Computed values

slab model of the monoclinic ZrO₂ (001) surface (P21/c, free-standing, 6 cation layers), 2×1 cell, bare, 2 Ga and 1 V_O per 54 Å² cell with Ga substituted for Zr, dopants in the outermost cation layer by r²SCAN on r²SCAN+rVV10 geometries (remark: the same calculation in r2SCAN+rVV10 missed its lab check; the doped film is only metastable with the dopants in the middle) => energy change on moving Ga from the film's middle to the site, negative if favorable -0.929 eV per Ga
slab model of the monoclinic Hf₀.₅Zr₀.₅O₂ (1̄11) surface (P21/c, free-standing, 6 cation layers), alternate hafnium and zirconium planes, bare faces, 2 gallium in place of hafnium and 1 oxygen vacancy per 44 Å² cell, dopants in the second cation layer by one-shot HSE06 on r²SCAN+rVV10 orbitals and geometries (remark: the same calculation in r2SCAN+rVV10 missed its lab check; includes a move of the O vacancy to the surface) => energy change on moving Ga from the film's middle to the site, negative if favorable -0.238 eV per Ga